Calculated properties

Within HSE, trigonal RbSrBiBr6 [P312] is found to have a V/N of 43.0 Å³ per atom.

Within GGA-PBEsol, Nb2GaC MAX phase ((11-20) plane strained biaxially by -1.2%) is found to have a V/N of 14.0 Å³ per atom.

Within BEEF-vdW, rhombohedral MoRu4Co [R3] ((0001) plane strained biaxially by +1.6%) is found to have a V/N of 14.0 Å³ per atom.

Within LDA, Ge2Sb2O [Cmc21] (remark: doubtful: it relaxed to a cell whose proportions differ from the given one's by over 8%) is found to have a V/N of 22.8 Å³ per atom.

AlLaPt [P4/nmm] was studied in MACE-MPA-0 (machine-learned potential), where its V/N equals 22.2 Å³ per atom.

Within HSE, monoclinic Al3GaS4Te2 [Cm] is found to have a V/N of 26.0 Å³ per atom.

Within r²SCAN, monoclinic AuPb [P2_1/m] is found to have a V/N of 24.3 Å³ per atom.

Within GGA-PBEsol, tetragonal CdSiP2 [I-42d] is found to have a V/N of 21.0 Å³ per atom.

Sr2In2Al2Te5Se3 [P1] was studied in GGA-PBEsol, where its V/N equals 31.6 Å³ per atom.

trigonal YSc2Ga3N6 [P-3m1] was studied in r2SCAN+rVV10, where its V/N equals 10.8 Å³ per atom.

Within r²SCAN, CrB-type YGe [Cmcm] (-1.2% uniaxial strain along [100]) is found to have a V/N of 22.6 Å³ per atom.

Zr6Cr3IrPt2 [Cmmm] was studied in PET-OMat-S (machine-learned potential), where its V/N equals 17.7 Å³ per atom.

trigonal Sn2SiGe3 [P3m1] was studied in optPBE-vdW, where its V/N equals 27.5 Å³ per atom.

tetragonal MnFe [P4/mmm] was studied in LAK, where its V/N equals 10.6 Å³ per atom.

tetragonal ordered Mg0.5Cd0.5S [P-4m2] ((001) plane strained biaxially by -2.4%) was studied in TPSS, where its V/N equals 24.1 Å³ per atom.

Within r2SCAN+D4, orthorhombic ordered In0.25Ga0.75P [Pmm2] is found to have a V/N of 21.3 Å³ per atom.

VFe2 [I4/mmm] was studied in TM (remark: doubtful), where its V/N equals 11.7 Å³ per atom.

Within AM05, trigonal MgCdSSe [P3m1] (under an applied pressure of 6 GPa) is found to have a V/N of 23.6 Å³ per atom.

rhombohedral ordered ZnSe0.5Te0.5 [R3m] ((0001) plane strained biaxially by +1%) was studied in SevenNet-0 (machine-learned potential), where its V/N equals 26.9 Å³ per atom.

tetragonal IrAgCu2 [P4/mmm] (under an applied pressure of 5 GPa) was studied in r2SCAN+SOC, where its V/N equals 13.3 Å³ per atom.

Within OFR2, orthorhombic Y2HfTi3Ir4 [C222] (+1.6% uniaxial strain parallel to [100]) is found to have a V/N of 19.6 Å³ per atom.

tetragonal MnZnSi [I4/mmm] was studied in HSE (remark: doubtful), where its V/N equals 16.0 Å³ per atom.

Pd3Ag [Pm-3m] was studied in optB88-vdW, where its V/N equals 15.8 Å³ per atom.

orthorhombic Au3AsS4 [Pmn2_1] was studied in r2SCANh+SOC, where its V/N equals 25.9 Å³ per atom.